DFT results

| Compound | Space group | Theory | E_form [eV atom⁻¹] |
|---|---|---|---|
| BaBi3Fe3TiO12 | P1 | r2SCAN | -1.95 |
| barium copper tungsten oxide (Ba2CuWO6) | I4/mmm | r2SCAN | -2.50 |
| La-Pt-In compound LaPtIn | P-62m | r2SCAN | -1.10 |
| Cs-Ag-Sn compound CsAgSn3 | I4mm | r2SCAN+rVV10 | -0.17 |
| ZrIrIn | P-62m | r2SCAN+rVV10 | -0.73 |
| Y-Ir-Cd compound YIrCd2 | Cmcm | r2SCAN | -0.44 |
| calcium silver aluminum germanide (Ca3AgAl3Ge2) | P-62m | r2SCAN+rVV10 | -0.46 |
| Li-Sc-Ru compound Li9Sc26Ru18 | Cm | MS2 | -0.37 |
| U-Ir-Sn compound UIrSn | P-62m | r2SCAN+rVV10 | -0.64 |
| W-Ru compound WRu5 | P-62m | r2SCAN | -0.03 |
| Ca-Sc-Rh compound CaSc4Rh5 | P4/mmm | r2SCAN | -0.94 |
| zinc cobalt fluoride (ZnCoF6) | R-3 | HSE06 | -2.00 |
| Ag4Zn7In4SnTe16 | I-4 | HSEsol | -0.41 |
| silver cadmium aluminum telluride (AgCd2AlTe4) | I-42m | HSE06+D3 | -0.43 |
| Sc4As3Se | R-3m | r2SCAN | -1.69 |
| Ca2GeO4 | Fd-3m | r2SCAN | -2.65 |